Computed values

PBEsol gives MoMgO4 (space group #88) a bulk modulus B of 102 GPa.
HSE06 predicts that IrTi5 (space group #123) (remark: doubtful: it includes the strain energy of another functional's geometry) has a formation energy from the elements of -0.35 eV atom⁻¹.
LDA gives MgAuCsTe2 (space group #67) a calculated E_gap of 2.02 eV.
PBEsol predicts that GeSiC (space group #44) has a formation energy from the elements of 0.40 eV atom⁻¹.
PET-OMAD-S (machine-learned potential) predicts that Hg6S3SeTe2 (space group #156) has a formation energy from the elements of -0.14 eV atom⁻¹.
rev-vdW-DF2 gives HgCd5Se4Te2 (space group #156) ([11-20] axis strained uniaxially by +3%) an E(ε) − E(0) of 2.586 meV/atom and a uniaxial stress (tension positive) of 0.896 GPa.
MACE-MPA-0 (machine-learned potential) gives HfFe4Si3 (space group #123) (-3% biaxial strain parallel to (001)) a mean atomic volume of 11.2 Å^3/atom.
PET-OMat-S (machine-learned potential) gives Ir2NiAu2 (space group R-3m) a mean atomic volume of 15.2 Å^3/atom.
PET-OMAD-S (machine-learned potential) predicts that RuAl3 (space group C2/c) has a mean atomic volume of 14.8 Å^3/atom.
PET-OMAD-S (machine-learned potential) gives In2PAs (space group #11) a mean atomic volume of 27.0 Å^3/atom.
PET-MAD-S 1.6 (machine-learned potential) gives AlGa3N3Sb (space group #8) a mean atomic volume of 14.6 Å^3/atom.
r2SCAN gives ZnCsAs (space group #12) (pressurized to 2 GPa) a mean atomic volume of 30.4 Å^3/atom.